| Compound | Space group | System | Functional | Mean distance from Zr to its 4 nearest neighbours [Å] |
|---|---|---|---|---|
| ordered Hf0.5Zr0.5Sn0.5Si0.5O4 | Pmm2 | 2 + 2 superlattice | r2SCAN | 2.132 |